* atomic Si adsorbed on Si-terminated C54-TiSi2(111) precovered with 8.8 Si per nm², 1.82 nm² cell: rev-vdW-DF2 (remark: this method missed its lab check on clean surfaces; the search may have missed a lower arrangement of the layer) formation energy (against SiH4(g) and H2(g)) -0.15 eV
* hydroxylated (-111) surface of monoclinic ZrO2 (2.3 terminal OH/nm², 2.3 bridging OH/nm², 2.3 H2O/nm²), In atom (in C2H6In; bonded to 2 C, and to 2 O of the surface) of the adsorbed product of the step O-H* + InMe3 → O-InMe2* + CH4, coverage 0.75 × 10¹⁴ cm⁻²: r2SCAN on r2SCAN+rVV10 geometries (remark: the product may have lower forms) Bader charge of In (ground state) 1.44 e, Bader charge of In (with the core hole, counting its charge) 1.84 e, adsorbate's gain of Bader electrons with the core hole (which overstates the charge transfer) 0.22